First-principles data

## rhombohedral MgTeCl₆ [No. 146], gap: G0W0, wavelength: 230, thickness: 500
r²SCAN with spin-orbit coupling, by independent particles and with the shift to G0W0's gap results
remark: rough
linear absorption coefficient at a wavelength of 230 nm including spin-orbit effects: 82.69 per μm